| crystal | symmetry | case | method | remark | result |
|---|---|---|---|---|---|
| ordered In0.25Al0.75As | P-43m, #215 | Pt-for-In substitution, an ordered alloy | G0W0 from r2SCAN + r2SCAN relaxation energies | spin-orbit coupling matters here, and is left out; less sure for a partly filled d or f shell; a charge may not be stable; a doubtful quasiparticle; not converged with the cell's size; not checked against measurements | transition level ε(2+/+) measured from the VBM 0.17 eV |
| Ga3AlP4 | P-43m | interstitial Ru, an ordered alloy | HSE06 | a lower state may be missing; less sure for a partly filled d or f shell; this method missed its lab check | transition level ε(2+/+) measured from the VBM 0.58 eV; transition level ε(2+/+) measured down from the CBM 1.71 eV; transition level ε(+/0) measured from the VBM 1.07 eV; donor ionization energy (+/0) 1.21 eV |
| rhombohedral AlF3 | - | Se-for-F substitution | DD-RSH-CAM | the carriers may be the host's own; a charge may not be stable; the host's gap may be too wide; this method missed its lab check | transition level ε(4+/3+) measured from the VBM 4.15 eV; transition level ε(4+/3+) measured down from the CBM 11.38 eV |
| Zn4SeS3 | P-43m | K on Zn's site, an ordered alloy | HSE06 | a lower state may be missing; a charge may not be stable; the host's gap may be too narrow; not checked against measurements | transition level ε(+/0) measured from the VBM 0.40 eV; donor ionization energy (+/0) 2.64 eV; acceptor ionization energy (0/-) 0.48 eV; transition level ε(0/-) measured down from the CBM 2.56 eV |
| β-Ga2O3 | C2/m | Na on Ga's site, on the Ga site with 6 O neighbours at a mean 2.00 Å, net spin 1 μB at charge -1 and 0 μB at charge -2 | DD-r2SCAN | - | transition level ε(-/2-) measured from the VBM 2.24 eV; transition level ε(-/2-) measured down from the CBM 3.31 eV |
| cuprite Cu2O | - | Zn-for-Cu substitution next to a Cl-for-O substitution, in its lowest form at each charge | HSE06 | not checked against measurements | transition level ε(+/0) measured from the VBM 0.72 eV; pressure coefficient of ε(+1/0) − E_V -86 meV/GPa; d[E_C − ε(+1/0)]/dP 110 meV/GPa |
| Cu interstitial within a freestanding 1T-PtSe2 monolayer | - | - | r2SCAN+rVV10 with spin–orbit coupling | the same atoms are lower as another defect; such values missed their lab check | transition level ε(+/0) measured from the VBM -0.11 eV; donor ionization energy (+/0) 1.50 eV; ε(+1/0) vs. vacuum -5.86 eV; acceptor ionization energy (0/-) 0.84 eV; transition level ε(0/-) measured down from the CBM 0.55 eV; ε(0/-1) vs. vacuum -4.91 eV |
| α-Al2O3 | R-3c | C on O's site next to interstitial H, net spin 1 μB at charge -2 and 0 μB at charge -3 | DD-r2SCAN | one charge is never the lowest (negative U); the pair isn't bound at some charges | transition level ε(2-/3-) measured from the VBM 6.52 eV; transition level ε(2-/3-) measured down from the CBM 3.63 eV |
| ordered Sc0.125Al0.875N | Cm, #8 | Mn in an interstitial position, an ordered alloy | r2SCAN with HSE06 band edges | a lower state may be missing; less sure for a partly filled d or f shell; an unsure finite-size correction; the host's gap may be too narrow | transition level ε(4+/3+) measured from the VBM 0.76 eV; transition level ε(4+/3+) measured down from the CBM 4.59 eV; transition level ε(3+/2+) measured from the VBM 1.47 eV; transition level ε(3+/2+) measured down from the CBM 3.87 eV |
| Si2CN4 | Aea2, #41 | Ti-for-C substitution | G0W0 from r2SCAN + r2SCAN relaxation energies | less sure for a partly filled d or f shell; an unsure finite-size correction; the carriers may be the host's own; a charge may not be stable; the host's gap may be too narrow; not converged with the cell's size; not checked against measurements | transition level ε(2-/3-) measured from the VBM 5.84 eV |
| ordered In0.5Al0.5P | P-4m2, #115 | Zn-for-In substitution | r2SCAN with HSE06 band edges | may be too deep; only probably shallow; this method missed its lab check | acceptor ionization energy (0/-) 0.10 eV; transition level ε(0/-) measured down from the CBM 2.17 eV |
| ordered Mg0.5Zn0.5O | Pmc21, #26 | Pb-for-Zn substitution, an ordered alloy | r2SCAN with HSE06 band edges | spin-orbit coupling matters here, and is left out; the host's gap may be too narrow | transition level ε(+/0) measured from the VBM 2.06 eV; donor ionization energy (+/0) 1.81 eV |
| MgZnSe2 | P-4m2 | W on Zn's site, an ordered alloy | r2SCAN+rVV10 with HSE06 band edges | spin-orbit coupling matters here, and is left out; less sure for a partly filled d or f shell; the host's gap may be too narrow | transition level ε(2+/+) measured from the VBM 1.42 eV; transition level ε(2+/+) measured down from the CBM 1.52 eV; transition level ε(+/0) measured from the VBM 2.14 eV; donor ionization energy (+/0) 0.81 eV; acceptor ionization energy (0/-) 2.70 eV; transition level ε(0/-) measured down from the CBM 0.24 eV |
| Ge4Se3S | P-1 | Ir on Ge's site, an ordered alloy, on the 2i site with 1 S + 2 Se neighbours at a mean 2.53 Å | r2SCAN+rVV10 with HSE06 band edges | spin-orbit coupling matters here, and is left out; less sure for a partly filled d or f shell; a charge may not be stable | transition level ε(2-/3-) measured from the VBM 1.15 eV; transition level ε(2-/3-) measured down from the CBM 0.31 eV |
| orthorhombic MoO3 | - | Al in an interstitial position | DD-RSH-CAM | a lower state may be missing; a less sure level; this method missed its lab check | transition level ε(3+/2+) measured from the VBM 2.78 eV; transition level ε(3+/2+) measured down from the CBM 1.87 eV |
| 4H-SiC | P63mc | F on C's site next to interstitial F, on the quasi-cubic site of C, net spin 1 μB at charge +1 and 0 μB at charge 0 | r2SCAN | this method missed its lab check | transition level ε(+/0) measured from the VBM 2.26 eV; donor ionization energy (+/0) 0.35 eV |
| low quartz (SiO2) | - | H in an interstitial position next to a Ga-for-Si substitution, in its lowest form at each charge | DD-r2SCAN | not checked against measurements | transition level ε(+/0) measured from the VBM 1.93 eV; pressure coefficient of ε(+1/0) − E_V 18 meV/GPa; d[E_C − ε(+1/0)]/dP 111 meV/GPa |
| zircon (ZrSiO4) | - | B-for-O substitution | HSE06 | an unsure finite-size correction; the host's gap may be too narrow | transition level ε(5+/3+) measured from the VBM 2.85 eV; transition level ε(5+/3+) measured down from the CBM 3.61 eV |
| hydrogen ad-atom on a free-standing BiOCl sheet one layer thick | - | - | r2SCAN+rVV10 with spin–orbit coupling | such values missed their lab check | transition level ε(-/2-) measured from the VBM 3.59 eV; transition level ε(-/2-) measured down from the CBM -0.75 eV; ε(-1/-2) vs. vacuum -4.14 eV |
| monoclinic ZrO2 | - | C in an interstitial position, net spin 1 μB at charge +3 and 0 μB at charge +2, in a metastable form at charge +3 | r2SCAN | one charge is never the lowest (negative U); this method missed its lab check | transition level ε(3+/2+) measured from the VBM 0.39 eV; transition level ε(3+/2+) measured down from the CBM 3.77 eV |
| Au atom dissolved interstitially in amorphous SiO2 | - | mean over cells' lowest sites | r2SCAN+rVV10 on r2SCAN geometries | not checked against measurements; a learned potential made the glass; charge or spin leaves the guest in some cells; an electronic state is unsure; inside a band | transition level ε(3+/2+) measured from the VBM -1.16 eV |
| 2H-MoTe2 | P63/mmc, #194 | Na-for-Mo substitution | G0W0 from r2SCAN + r2SCAN+rVV10 relaxation energies | a charge may not be stable; not converged with the cell's size; not checked against measurements | transition level ε(+/0) measured from the VBM 0.00 eV |
| MgO | Fm-3m | Pt on Mg's site, net spin 1 μB at charge -1 and 0 μB at charge -2 | r2SCAN | this method missed its lab check | transition level ε(-/2-) measured from the VBM 4.69 eV; transition level ε(-/2-) measured down from the CBM 1.00 eV |
| rhombohedral YOF | - | Ir-for-Y substitution | r2SCAN with HSE06 band edges | spin-orbit coupling matters here, and is left out; less sure for a partly filled d or f shell; a charge may not be stable; the host's gap may be too narrow | transition level ε(2+/+) measured from the VBM 2.34 eV; transition level ε(2+/+) measured down from the CBM 4.30 eV; transition level ε(+/0) measured from the VBM 2.54 eV; donor ionization energy (+/0) 4.10 eV |